r2SCAN+rVV10 predicts that Ti-doped tetragonal ZrO2 (P42/nmc) with 37.5% of the cation sites substituted (fully relaxed Zr20Ti12O64 supercell, one special quasi-random structure) (remark: the tetragonal cell is distorted, and is tetragonal only on average) has a density of 5.441 g/cm³ and an effective phonon frequency of the polar modes of 248 1/cm.
rev-vdW-DF2 predicts that solid Rh(acac)(C2H4)2 (molecular crystal in the Pnma structure, primitive cell containing 4 formula units) has a density of 1.789 g/cm³, a min(a, b, c) of 7.589 Å, a second-smallest lattice parameter, median(a, b, c) of 8.920 Å, a longest cell axis length of 14.158 Å and a lowest optical phonon frequency at Γ of 27 1/cm.
r2SCAN+rVV10 predicts that tetragonal (P42/nmc) ZrO2 with Zn on 3.12% of the cation sites and W on 3.12% of the cation sites (stress-free, one quasi-random Zr30ZnWO64 cell) has a density of 6.172 g/cm³ and an effective phonon frequency of the polar modes of 205 1/cm.
r2SCAN+rVV10 predicts that wurtzite-type GaN with yttrium substituted on 33.3% of the cation sites ((0001) film, in-plane biaxial strain 0%, a single quasi-random Ga32Y16N48 configuration) has a density of 5.652 g/cm³, an effective polar phonon frequency (⊥ c) of 483 1/cm and an effective frequency of polar phonons polarised along c of 397 1/cm.
rev-vdW-DF2 gives solid Sn(hmds)(C7H11N2) (C7H11N2 has SMILES CN(C)Cc1ccc[n-]1) (molecular solid crystallizing in P21/c, primitive cell containing 4 formula units) a density of 1.442 g/cm³ and a unit-cell length along the unique axis of 10.188 Å.
r2SCAN+rVV10 predicts that Yb-substituted polar orthorhombic ZrO2 with Yb on 12.5% of cation sites and 3.12% of the O sites vacant to compensate it (fully relaxed Zr28Yb4O62 supercell, one special quasi-random structure) has a density of 6.402 g/cm³ and an effective phonon frequency of the polar modes of 259 1/cm.
r2SCAN+rVV10 predicts that wurtzite GaN co-doped with Zn (8.33% of cation sites) and Zr (8.33% of cation sites) ((0001) film, in-plane biaxial strain 0%, a single quasi-random Ga40Zn4Zr4N48 configuration) has a density of 6.051 g/cm³, an effective polar phonon frequency (⊥ c) of 535 1/cm and an effective frequency of polar phonons polarised along c of 466 1/cm.
r2SCAN+rVV10 predicts that wurtzite-type AlN with chromium substituted on 33.3% of the cation sites (fully relaxed Al32Cr16N48 supercell, one special quasi-random structure) has a density of 3.839 g/cm³.
r2SCAN+rVV10 predicts that Y/Nb co-substituted Pca2₁ HfO2 (Y on 6.25% of cation sites, Nb on 6.25% of cation sites) ((001) film, in-plane biaxial strain +2%, a single quasi-random Hf28Y2Nb2O64 configuration) has a density of 9.665 g/cm³ and an effective phonon frequency of the polar modes of 280 1/cm.
r2SCAN+rVV10 gives Y-doped monoclinic ZrO2 (P21/c) with Y on 12.5% of cation sites and charge-compensating vacancies on 3.12% of O sites (fully relaxed Zr28Y4O62 supercell, one special quasi-random structure) a density of 5.672 g/cm³ and an effective phonon frequency of the polar modes of 338 1/cm.
rev-vdW-DF2 gives solid Al(py)Cl3 (molecular crystal, P21/c symmetry, primitive-cell Z = 4, hypothetical structure with the Ga analogue as template) a density of 1.602 g/cm³ and a unit-cell length along the unique axis of 15.833 Å.
DFT (PBEsol) gives Al lattice sites left vacant at random in Ru-Al compound Ru2Al3 in I4/mmm, No. 139 (c = 6.0/100 per lattice site, or 10% relative to Al sites only) a density of 6.97 g/cm³ and a volume change relative to the perfect crystal with the same number of lattice sites (uncertainty at least 0.5 percentage points) of -2.8 %.
r2SCAN+rVV10 predicts that B4 Al0.83Sc0.17N with 4.17% cation deficiency and 4.17% nitrogen deficiency in the form of charge-compensating vacancies (fully relaxed Al38Sc8N46 supercell, one special quasi-random structure) has a density of 3.193 g/cm³, an effective polar phonon frequency (⊥ c) of 626 1/cm and an effective frequency of polar phonons polarised along c of 471 1/cm.
DFT (PBEsol) predicts that a random distribution of Ti on the Si sublattice of TiSi2 (titanium disilicide) in Fddd, No. 70 (c = 6.2/100 per lattice site, or 9% relative to Si sites only) has a density of 4.23 g/cm³ and a volume change relative to the perfect crystal with the same number of lattice sites (uncertainty at least 0.5 percentage points) of 2.2 %.
rev-vdW-DF2 gives solid C24H54O3Si3 (SMILES CC(C)(C)[Si]1(C(C)(C)C)O[Si](C(C)(C)C)(C(C)(C)C)O[Si](C(C)(C)C)(C(C)(C)C)O1) (molecular crystal, space group R-3c, 2 formula units per primitive cell) a density of 1.141 g/cm³, a lattice constant a of 9.965 Å and a lattice constant c of 48.226 Å.
r2SCAN+rVV10 predicts that t-phase (P42/nmc) HfO2 with Y and Ti dopants on 6.25% and 3.12% of the cation sites and compensating vacancies on 1.56% of the O sublattice (fully relaxed Hf29Y2TiO63 supercell, one special quasi-random structure) has a density of 10.055 g/cm³ and an effective phonon frequency of the polar modes of 215 1/cm.
r2SCAN+rVV10 predicts that Pca2₁ ZrO2 with 3.12% Te on the cation sites (fully relaxed Zr31TeO64 supercell, one special quasi-random structure) has a density of 6.064 g/cm³ and an effective phonon frequency of the polar modes of 303 1/cm.
r2SCAN+rVV10 gives Sr-Mo co-doped m-ZrO2 (P21/c), 3.12 cat% Sr and 3.12 cat% Mo (fully relaxed Zr30SrMoO64 supercell, one special quasi-random structure) a density of 5.826 g/cm³ and an effective phonon frequency of the polar modes of 339 1/cm.
r2SCAN+rVV10 predicts that Hf0.5Zr0.5O2 in the monoclinic P21/c structure, cation sublattice 12.5% occupied by W and 6.25% vacant to compensate the dopant charge (fully relaxed Zr14Hf12W4O64 supercell, one special quasi-random structure) has a density of 7.811 g/cm³ and an effective phonon frequency of the polar modes of 344 1/cm.
r2SCAN+rVV10 predicts that Y-doped monoclinic HfO2 (P21/c) with Y on 18.8% of cation sites and charge-compensating vacancies on 4.69% of O sites (fully relaxed Hf26Y6O61 supercell, one special quasi-random structure) has a density of 9.043 g/cm³ and an effective phonon frequency of the polar modes of 335 1/cm.
r2SCAN+rVV10 gives wurtzite AlN with 12.5% Mg on the cation sublattice compensated by V_N on 4.17% of N sites (fully relaxed Al42Mg6N46 supercell, one special quasi-random structure) a density of 3.102 g/cm³, an effective polar phonon frequency (⊥ c) of 643 1/cm and an effective frequency of polar phonons polarised along c of 580 1/cm.
r2SCAN+rVV10 gives t-phase Hf0.5Zr0.5O2 (P42/nmc) with 6.25% La (cation-site basis) and 1.56% compensating O vacancies (O-site basis) (coherent with the (111) plane of the polar phase at -2% biaxial strain, in its own most stable orientation, one SQS supercell (Hf15Zr15La2O63)) (remark: the tetragonal cell is distorted, and is tetragonal only on average) a density of 8.109 g/cm³ and an effective phonon frequency of the polar modes of 269 1/cm.
DFT (PBEsol) predicts that randomly placed Al atoms on Hf sites in HfN in Fm-3m (5.8 per 100 lattice sites, or 12% of the Hf sites) has a density of 13.2 g/cm³ and a volume change relative to the perfect crystal with the same number of lattice sites (uncertainty at least 0.5 percentage points) of -2.4 %.
r2SCAN+rVV10 predicts that t-phase Hf0.5Zr0.5O2 (P42/nmc) with 12.5% Gd (cation-site basis) and 3.12% compensating O vacancies (O-site basis) (coherent with the (001) plane of the polar phase at +2% biaxial strain, in its own most stable orientation, one SQS supercell (Hf14Zr14Gd4O62)) (remark: the tetragonal cell is distorted, and is tetragonal only on average) has a density of 7.941 g/cm³ and an effective phonon frequency of the polar modes of 248 1/cm.